Simulation summary

the gas-phase dissociative ionization e⁻ + CI3 → CI2⁺ + I + 2 e⁻ by r2SCAN-D4//ωB97X-D3(BJ) (remark: not checked against measurements) => 0 K thermochemical threshold energy 9.92 eV
gas-phase dissociative ionization e⁻ + Cu(CNMe) → Cu + CNMe⁺ + 2 e⁻, CNMe: methyl isocyanide by B2GP-PLYP-D3(BJ)//ωB97X-D3(BJ) (remark: not checked against measurements) => 0 K thermochemical threshold energy 12.05 eV
Cl⁻ production by DEA to gas-phase GaCl3(OH2) with GaCl2(OH2) as the neutral fragment by CCSD(T)//ωB97X-D3(BJ) (remark: not checked against measurements) => 0 K thermochemical threshold energy 0.85 eV
gas-phase dissociative electron attachment e⁻ + nPrSH → CH3CH2CHSH⁻ + H, parent molecule: 1-propanethiol by B2GP-PLYP-D3(BJ)//ωB97X-D3(BJ) (remark: not checked against measurements) => 0 K thermochemical threshold energy 3.35 eV